DFT results

Calculations on NdMnGe(001) surface (space group P4/nmm, no. 129) (slab: large) with r2SCAN yield a meta-GGA (r2SCAN) adsorption energy for *H of -0.58 eV, a meta-GGA (r2SCAN) adsorption energy for *N of -0.88 eV and an E_ads(H) − E_ads(N) (r2SCAN) of 0.30 eV.
Calculations on FeNi4Zn2B2As(110) surface (space group P4/mbm, no. 127) (slab: large) with r2SCAN yield a meta-GGA (r2SCAN) adsorption energy for *H of -0.11 eV, a DFT-r2SCAN CO adsorption energy of -1.14 eV and an E_ads(H) − E_ads(CO) (r²SCAN) of 1.04 eV.
Calculations on Ti4TaC5 (space group I4/m) with r2SCAN yield a meta-GGA (r2SCAN) adsorption energy for *H of -0.26 eV, a DFT-r2SCAN NH2 adsorption energy of 0.30 eV and an E_ads(H) − E_ads(NH2) (r²SCAN) of -0.56 eV.
Calculations on C40 niobium disilicide(0001) surface (slab: large) with r2SCAN yield a meta-GGA (r2SCAN) adsorption energy for *H of -0.38 eV.
With r2SCAN, we obtain for LuPt(110) surface (space group Pm-3m, no. 221) (slab: large) a meta-GGA (r2SCAN) adsorption energy for *H of -0.49 eV, a DFT-r2SCAN CO adsorption energy of -1.14 eV and an E_ads(H) − E_ads(CO) (r²SCAN) of 0.65 eV.
Calculations on the (112) surface of TiNi2Cu (space group I4/mmm) (slab: large) with r2SCAN yield a meta-GGA (r2SCAN) adsorption energy for *H of -0.86 eV, a meta-GGA (r2SCAN) adsorption energy for *N of -1.13 eV and an E_ads(H) − E_ads(N) (r2SCAN) of 0.28 eV.
With r2SCAN, we obtain for CoNi4Sb4Te(010) surface (space group Cmcm, no. 63) a meta-GGA (r2SCAN) adsorption energy for *H of -0.29 eV, a meta-GGA (r2SCAN) adsorption energy for *S of -0.49 eV and an E_ads(H) − E_ads(S) (r2SCAN) of 0.20 eV.
With r2SCAN, we obtain for PtIn(10-10) surface (space group P6_3/mmc, no. 194) (slab: large) a meta-GGA (r2SCAN) adsorption energy for *H of -0.40 eV, a meta-GGA (r2SCAN) adsorption energy for *S of -0.11 eV and an E_ads(H) − E_ads(S) (r2SCAN) of -0.29 eV.
With r2SCAN, we obtain for the (0001) surface of Ni8Zn3Ga3Sn10 (space group R3m) (slab: large) a meta-GGA (r2SCAN) adsorption energy for *H of 0.05 eV, a DFT-r2SCAN CO adsorption energy of -0.77 eV and an E_ads(H) − E_ads(CO) (r²SCAN) of 0.82 eV.
With r2SCAN, we obtain for Nb2In4Al (space group P4/mbm) (slab: large) (remark: −0.51 eV on another face) a meta-GGA (r2SCAN) adsorption energy for *H of -1.22 eV.
Calculations on Hf8Ti20Nb4CuC20S16(0001) surface (space group P3m1, no. 156) (slab: large) with r2SCAN yield a meta-GGA (r2SCAN) adsorption energy for *H of 0.27 eV, a DFT-r2SCAN OH adsorption energy of 0.83 eV and an E_ads(H) − E_ads(OH) (r²SCAN) of -0.57 eV.
With r2SCAN, we obtain for Sc2Ta4Al7(0001) surface (space group R-3m, no. 166) (slab: large) a meta-GGA (r2SCAN) adsorption energy for *H of -0.57 eV.
With r2SCAN, we obtain for ZrCoGaAl4(001) surface (space group P4/mmm, no. 123) (slab: large) a meta-GGA (r2SCAN) adsorption energy for *H of -0.29 eV, a meta-GGA (r2SCAN) adsorption energy for *N of -1.79 eV and an E_ads(H) − E_ads(N) (r2SCAN) of 1.50 eV.
With r2SCAN, we obtain for Co13Ir2(1-21) surface (space group P-1, no. 2) a meta-GGA (r2SCAN) adsorption energy for *H of -0.64 eV, a meta-GGA (r2SCAN) adsorption energy for *S of -1.98 eV and an E_ads(H) − E_ads(S) (r2SCAN) of 1.34 eV.
Calculations on the (131) surface of Ni2PtB3 (space group Cmcm) (slab: large) with r2SCAN yield a meta-GGA (r2SCAN) adsorption energy for *H of -0.73 eV, a meta-GGA (r2SCAN) adsorption energy for *S of -1.40 eV and an E_ads(H) − E_ads(S) (r2SCAN) of 0.67 eV.
Calculations on NiAu7In(001) surface (space group Cm, no. 8) (slab: large) with r2SCAN yield a meta-GGA (r2SCAN) adsorption energy for *H of 0.15 eV, a meta-GGA (r2SCAN) adsorption energy for *O of 1.64 eV and an E_ads(H) − E_ads(O) (r2SCAN) of -1.48 eV.